Crystal  Space group  System  Functional  Remark  Result
Ta4Hf3C7  No. 1  neutral C-site vacancy (V(C)) (site 1 of 7), 42-atom host supercell  GGA-PBEsol  doubtful: it relaxed to a cell whose proportions differ from the given one's by over 8%  D(E) averaged from about 0.4 eV below to about 0.4 eV above EF 0.245 states/eV per atom
B2NAs  No. 5  -  HSE06@PBE  -  calculated Eg^dir 2.407 eV
Zn13Al2Cd9O24  No. 143  distant dopant pair  PBEsol+U  -  maximum atom-resolved spin moment 0.000 μ_B
Cu11Sb3  No. 6  -  r²SCAN+rVV10  -  D(E) averaged from about 0.4 eV below to about 0.4 eV above EF 0.227 states/eV per atom
Ti8C5  No. 166  Mn atom occupying a Ti lattice site (Mn(Ti)) (3-fold site), on 1 of 16 sublattice sites  HSE06 hybrid DFT  -  D(E) averaged from about 0.4 eV below to about 0.4 eV above EF 0.334 states/eV per atom; spin polarisation in the vicinity of the Fermi level 3.27 %; total magnetization of the cell 2.851 μ_B; maximum atom-resolved spin moment 3.562 μ_B
SnTe5  No. 10  (100) face, film thickness 16.4 Å  GGA-PBEsol  -  calculated band gap 0.00 eV
BiZnFr  -  slab cut parallel to the (11-20) plane, thickness ≈ 9 Å, P substituted for the outermost Bi  GGA-PBEsol  -  avg. NN distance rNN 2.746 angstrom; thickness excluding van der Waals radii 7.475 angstrom; first-neighbor distance from a substitutional site to the film's host atoms 2.216 angstrom
SrHSBr  No. 186  (11-20) face, film thickness 11.7 Å  GGA-PBEsol  -  VBM depth below vacuum 5.79 eV
cristobalite-type germanium dioxide  No. 92  Fe atom occupying a Ge lattice site (Fe(Ge)), on 1 of 8 sublattice sites  TM  doubtful: it includes the strain energy of another functional's geometry  ΔE_sub 2.77 eV
ScSH  No. 187  (11-20) face, film thickness 5.2 Å  TASK  -  E_vac − E_CBM 2.99 eV
Tl2ScLiF6  No. 225  -  HSE06 hybrid DFT  -  calculated widest DOS gap near the Fermi level EF 5.620 eV; calculated HOMO-LUMO energy gap ΔEHL 5.620 eV
PtCo4  No. 87  (110) face, film thickness 8.0 Å  PBEsol+DMFT  -  long-time d-shell moment in the paramagnet (maximum over sites) 1.665 μ_B; highest instantaneous on-site magnetic moment of the d electrons 1.904 μ_B; quasiparticle mass enhancement 3.839
L12 InPt3  No. 221  (111) face, film thickness 11.5 Å  TM  -  workfunction 4.89 eV
Pt2IrZr  No. 123  neutral Zr-site vacancy (V(Zr)), 32-site supercell, all Δμ = 0 relative to the elemental phases  GGA-PBEsol  -  formation energy E_f 5.45 eV
Ti2HfSiO8  No. 44  (100) face, film thickness 9.6 Å  WC  -  VBM depth below vacuum 7.41 eV
V4AlC2P  P-6m2  B substituting for C, 1 in 8  HSE12s  -  D(E) averaged from about 0.4 eV below to about 0.4 eV above EF 0.296 states/eV per atom